Simulation summary

HfSe5TeTi2, two-dimensional structure, same cell size and shape as HfZr2Se5Te by GGA-PBEsol (remark: doubtful) -> density of states N(E) averaged over approximately E_F ± 0.2 eV 0.196 states/eV per atom
Cd5ZnSSe5 (space group Pm) by PET-OMat-S (machine-learned potential) -> formation energy per atom -0.63 eV per atom
Ga4AlNAs4 (space group I-4m2) by GGA-PBEsol -> mean atomic volume 20.0 Å^3/atom
Li2Pd (space group P6/mmm, #191) by GGA-PBE (remark: without LO-TO splitting) -> highest Γ-point phonon frequency 475 cm^-1